compound, symmetry, functional, mean distance from Sn to its 7 nearest neighbours [Å]
SnPbCl4, P-1, r2SCAN, 2.992